Computed values

## Hf4GeSi (space group P4/mcc), (101) facet, thickness t = 4.1 Å
PBEsol results
work function: 3.76 eV